DFT results

Co6Ru intermetallic (space group C2/m) was studied in MACE-MPA-0 (machine-learned potential), where its minimum optical phonon frequency ω_min at the Γ point (imaginary modes negative) equals 115.1 cm^-1.
Within SevenNet-l3i5 (machine-learned potential), ordered Cs0.75Na0.25O2 (space group C2/m) is found to have a minimum optical phonon frequency ω_min at the Γ point (imaginary modes negative) of 37.25 cm^-1.
beryllium mercury zinc telluride (BeHg2ZnTe4) (space group R3m) was studied in vdW-DF2, where its minimum optical phonon frequency ω_min at the Γ point (imaginary modes negative) equals 12.56 cm^-1.
Within SevenNet-l3i5 (machine-learned potential), Y4CoPtPd intermetallic (space group P2/m) is found to have a minimum optical phonon frequency ω_min at the Γ point (imaginary modes negative) of 40.76 cm^-1.
Within SevenNet-l3i5 (machine-learned potential), Ti2Co7 intermetallic (space group Fmmm) is found to have a minimum optical phonon frequency ω_min at the Γ point (imaginary modes negative) of 83.84 cm^-1.
Within r2SCAN+D3(BJ), C11H20P2O3 (space group P1) (remark: doubtful: the cell isn't fully relaxed) is found to have a minimum optical phonon frequency ω_min at the Γ point (imaginary modes negative) of 38.20 cm^-1, an average ε_∞ of 2.595 and an isotropically averaged refractive index n(λ → ∞) of 1.611.
Cu2PbSeTe2 (space group Cmc2_1) was studied in SevenNet-0 (machine-learned potential), where its minimum optical phonon frequency ω_min at the Γ point (imaginary modes negative) equals 15.99 cm^-1.
Within SevenNet-l3i5 (machine-learned potential), MoCo2Ni (space group I-4m2) is found to have a minimum optical phonon frequency ω_min at the Γ point (imaginary modes negative) of 132.6 cm^-1.
Within rVV10, C4H11NO2Te (space group Pmn2_1) (at 3 GPa) is found to have a minimum optical phonon frequency ω_min at the Γ point (imaginary modes negative) of 53.23 cm^-1.
Ta5VAg2 intermetallic (space group P-4m2) was studied in MACE-MPA-0 (machine-learned potential), where its minimum optical phonon frequency ω_min at the Γ point (imaginary modes negative) equals 56.15 cm^-1.
Within DFT (PBEsol), Ca2Rh2Zn intermetallic (space group Immm) is found to have a minimum optical phonon frequency ω_min at the Γ point (imaginary modes negative) of 84.98 cm^-1.
MgZn4SeTe4 (space group R3m) was studied in PET-OMat-S+D3(BJ) (machine-learned potential), where its minimum optical phonon frequency ω_min at the Γ point (imaginary modes negative) equals 24.66 cm^-1.
YCuNiGe2 (space group I-4m2) was studied in MACE-MPA-0 (machine-learned potential), where its minimum optical phonon frequency ω_min at the Γ point (imaginary modes negative) equals 51.94 cm^-1.
Within MACE-MPA-0 (machine-learned potential), FeAg2Al3Ga3 intermetallic (space group P-62m) is found to have a minimum optical phonon frequency ω_min at the Γ point (imaginary modes negative) of 47.05 cm^-1.
Within MACE-MPA-0 (machine-learned potential), copper zirconium tin oxide (Cu4ZrSnO6) (space group Cm) is found to have a minimum optical phonon frequency ω_min at the Γ point (imaginary modes negative) of 26.95 cm^-1.
Nb2Mo5 (space group C2/m) was studied in DFT (PBEsol), where its minimum optical phonon frequency ω_min at the Γ point (imaginary modes negative) equals 133.5 cm^-1.